Simulation summary

1. amorphous Al2O3, Cr on Al's site: hybrid DFT (HSE06) (remark: this method failed its lab check; a learned potential made the glass; often metastable) standard deviation of the thermodynamic transition level ε(+3/+2) with respect to the VBM, over sites 0.49 eV
2. a-Ta2O5, silver interstitial (Ag_i): hybrid DFT (HSE06) (remark: this method failed its lab check; a learned potential made the glass; the carrier often lies away from the defect) standard deviation of the thermodynamic transition level ε(+1/0) with respect to the VBM, over sites 0.13 eV, standard deviation of the thermodynamic transition level ε(0/-1) with respect to the VBM, over sites 0.45 eV, standard deviation of the thermodynamic transition level ε(+1/-1) with respect to the VBM, over sites 0.17 eV
3. a-ZrO2, oxygen vacancy (V_O): hybrid DFT (HSE06) (remark: this method failed its lab check; a learned potential made the glass) standard deviation of the thermodynamic transition level ε(+1/0) with respect to the VBM, over sites 0.23 eV, standard deviation of the thermodynamic transition level ε(0/-1) with respect to the VBM, over sites 0.21 eV
4. a-SiO2, substitutional strontium on the silicon site (Sr_Si): hybrid DFT (HSE06) (remark: this method failed its lab check; a learned potential made the glass; HSE06 spreads holes too much in silica) standard deviation of the thermodynamic transition level ε(0/-1) with respect to the VBM, over sites 0.26 eV, standard deviation of the thermodynamic transition level ε(0/-2) with respect to the VBM, over sites 0.34 eV
5. amorphous HfAl2O5, interstitial Ca: hybrid DFT (HSE06) (remark: this method failed its lab check; a learned potential made the glass; the carrier often lies away from the defect) standard deviation of the thermodynamic transition level ε(+2/0) with respect to the VBM, over sites 0.16 eV
6. a-SiN1.333, substitutional ruthenium on the silicon site (Ru_Si): hybrid DFT (HSE06) (remark: this method failed its lab check in oxides; a learned potential made the glass) standard deviation of the thermodynamic transition level ε(+1/0) with respect to the VBM, over sites 0.31 eV, standard deviation of the thermodynamic transition level ε(0/-1) with respect to the VBM, over sites 0.34 eV, standard deviation of the thermodynamic transition level ε(-1/-2) with respect to the VBM, over sites 0.47 eV
7. a-SrTiO3, aluminum interstitial (Al_i): hybrid DFT (HSE06) (remark: this method failed its lab check; a learned potential made the glass; the carrier often lies away from the defect) standard deviation of the thermodynamic transition level ε(+3/+2) with respect to the VBM, over sites 0.31 eV, standard deviation of the thermodynamic transition level ε(+2/+1) with respect to the VBM, over sites 0.17 eV, standard deviation of the thermodynamic transition level ε(+3/+1) with respect to the VBM, over sites 0.10 eV
8. a-Hf2Si2N2O5, substitutional ruthenium on the hafnium site (Ru_Hf): hybrid DFT (HSE06) (remark: this method failed its lab check in oxides; a learned potential made the glass; the carrier often lies away from the defect) standard deviation of the thermodynamic transition level ε(+2/+1) with respect to the VBM, over sites 0.41 eV, standard deviation of the thermodynamic transition level ε(+2/0) with respect to the VBM, over sites 0.20 eV